DFT results

According to PBEsol on r2SCAN geometries, interstitially incorporated Pt in amorphous Al2O3 (mean over the most stable site of each cell) (remark: not checked against measurements; a learned potential made the glass; inside a band) has a transition level above valence band (+3/+2) of -0.37 eV. According to rev-vdW-DF2, Co in place of one Ru atom in the top plane of the Ru(10-10) surface (remark: this method missed its lab check on pure metals; its moment differs between functionals, so its structure may too; reference state: its moment differs between functionals, so its structure may too; reference state: a lower magnetic state may have been missed) has a segregation energy (from the like site 4.6 Å deep, negative if this site is favored) of -0.44 eV.